DFT results

Q: What does evGW0@r²SCAN give for Br6CdNa2Sn [R3, rhombohedral]?
A: The calculated smallest direct gap is 4.316 eV.

Task: estimate the PBEsol result for B2Ru2Tb [I4/mmm, tetragonal] (-1% uniaxial strain along [110]) (remark: without LO-TO splitting).
Answer: highest zone-center phonon 564 cm⁻¹

Q: What does SCAN give for As3Be4Rb [P4/mmm, tetragonal]?
A: The calculated band gap is 0.80 eV.

Q: What does PBEsol give for wurtz-stannite Cu2MgSe4Si (-2.4% uniaxial strain along [010]) (remark: without LO-TO splitting)?
A: The highest zone-center phonon is 418 cm⁻¹.